Calculated properties

## HfZrO4 (P21), Ta on Hf's site, an ordered alloy
HSE06 results
remark: spin-orbit coupling matters here, and is left out; less sure for a partly filled d or f shell; an unsure finite-size correction; a charge may not be stable; the carriers may be the host's own; the host's gap may be too narrow; this method missed its lab check
transition level above valence band (-4/-5): 5.43 eV
transition level below conduction band (-4/-5): 0.31 eV

## beta-Si3N4 (P63/m), P_Si–Mg_Si center, lowest formation energy configuration for each q
HSE06 results
remark: not checked against measurements
transition level above valence band (+1/0): 0.09 eV
pressure coefficient of the transition level's height above the valence band (+1/0): -2 meV/GPa
pressure coefficient of the transition level's depth below the conduction band (+1/0): 16 meV/GPa

## Ga3AlP4 (P-43m), Pd on Al's site, an ordered alloy
DD-RSH-CAM results
remark: less sure for a partly filled d or f shell; a charge may not be stable
transition level above valence band (-2/-3): 2.27 eV
transition level below conduction band (-2/-3): 0.10 eV

## Zr-site Nb in free-standing 1T-ZrSe2 single layer
HSE06 results
remark: depends on the cell's size; such values missed their lab check
transition level above valence band (0/-1): 0.96 eV
transition level below conduction band (0/-1): 0.24 eV
transition level relative to the vacuum level (0/-1): -5.21 eV

## stibnite Sb2S3, W_i defect
DD-RSH-CAM results
remark: a lower state may be missing; spin-orbit coupling matters here, and is left out; less sure for a partly filled d or f shell; a charge may not be stable; this method missed its lab check
transition level above valence band (-2/-4): 1.55 eV
transition level below conduction band (-2/-4): 0.27 eV

## Al7BN8 (Cm), Au_i defect, chemically ordered alloy
G0W0@r2SCAN + r2SCAN relaxation energies results
remark: a lower state may be missing; spin-orbit coupling matters here, and is left out; less sure for a partly filled d or f shell; the host's gap may be too narrow; not converged with the cell's size; not checked against measurements
transition level above valence band (+1/-1): 3.98 eV

## rhombohedral LaAlO3 (R-3c), Cr_Al defect, lowest formation energy configuration for each q
HSE06 results
remark: not checked against measurements
transition level above valence band (+2/+1): 0.45 eV

## monoclinic HfO2 (P21/c), Ti on Hf's site next to Y on Hf's site, in its lowest form at each charge
HSE06 results
remark: the pair may not be bound; not checked against measurements
transition level above valence band (-1/-2): 4.06 eV
pressure coefficient of the transition level's height above the valence band (-1/-2): 21 meV/GPa
pressure coefficient of the transition level's depth below the conduction band (-1/-2): -20 meV/GPa

## YAG (Y3Al5O12) (Ia-3d), Ir on Al's site, on the 16a site with 6 O neighbours at a mean 1.92 Å
HSE06 results
remark: spin-orbit coupling matters here, and is left out; less sure for a partly filled d or f shell; a charge may not be stable; the carriers may be the host's own; the host's gap may be too narrow
transition level above valence band (0/-1): 5.82 eV
transition level below conduction band (0/-1): 0.46 eV
transition level above valence band (-1/-2): 5.85 eV
transition level below conduction band (-1/-2): 0.44 eV

## monoclinic ZrO2 (P21/c), N_O–La_Zr center, lowest formation energy configuration for each q
r2SCAN results
remark: not checked against measurements
transition level above valence band (+3/+1): 0.82 eV
pressure coefficient of the transition level's height above the valence band (+3/+1): -13 meV/GPa
pressure coefficient of the transition level's depth below the conduction band (+3/+1): 14 meV/GPa

## YAl3N4 (Cm), Ce_Al defect, chemically ordered alloy, 2a site, 4 N neighbors, mean bond length 1.96 Å
HSE06 results
remark: less sure for a partly filled d or f shell; a charge may not be stable; the host's gap may be too narrow; not checked against measurements
transition level above valence band (0/-3): 3.71 eV
transition level below conduction band (0/-3): 0.02 eV

## MgZn7Se8 (F-43m), Sn_Mg defect, chemically ordered alloy
HSE06 results
remark: the host's gap may be too narrow
transition level above valence band (+2/+1): 1.43 eV
transition level below conduction band (+2/+1): 1.06 eV
transition level above valence band (+1/0): 1.76 eV
transition level below conduction band (+1/0): 0.73 eV

## Nb on W's site beside C on Se's site in free-standing monolayer 2H-WSe2
r2SCAN+rVV10 results
remark: such values missed their lab check
transition level above valence band (+1/0): -0.21 eV
transition level below conduction band (+1/0): 1.91 eV
transition level relative to the vacuum level (+1/0): -5.56 eV
transition level above valence band (0/-1): 0.57 eV
transition level below conduction band (0/-1): 1.13 eV
transition level relative to the vacuum level (0/-1): -4.77 eV

## zeta-Nb2O5, Ag_i defect
r2SCAN with HSE06 band edges results
remark: a lower state may be missing; less sure for a partly filled d or f shell; an unsure finite-size correction; a charge may not be stable; the host's gap is unsure
transition level above valence band (+5/+4): 0.81 eV
transition level below conduction band (+5/+4): 3.25 eV
transition level above valence band (+4/+3): 0.98 eV
transition level below conduction band (+4/+3): 3.08 eV

## 4H-SiC, P_C–Cl_C center, lowest formation energy configuration for each q
r2SCAN results
remark: not checked against measurements
transition level above valence band (0/-1): 2.54 eV
pressure coefficient of the transition level's height above the valence band (0/-1): 6 meV/GPa
pressure coefficient of the transition level's depth below the conduction band (0/-1): -4 meV/GPa

## alpha-quartz SiO2, V_O–V_O center, total magnetic moment 0 μB for q = +2 and 1 μB for q = +1
DD-r2SCAN results
remark: one charge is never the lowest (negative U); an unsure charge correction
transition level above valence band (+2/+1): 5.23 eV
transition level below conduction band (+2/+1): 5.35 eV